Calculated properties

atomic oxygen on a +8% strained Ir(111) surface was studied in PET-MAD (a learned potential), where its O adsorption energy at 1/4 ML coverage equals -3.75 eV, its adsorption energy of oxygen on increasing the coverage from 1/4 to 1/2 ML equals -2.72 eV, its differential O adsorption energy from 1/2 to 1 ML equals -1.78 eV and its perpendicular stretch frequency ν_⊥ of O adatoms at 1/4 ML equals 380 1/cm.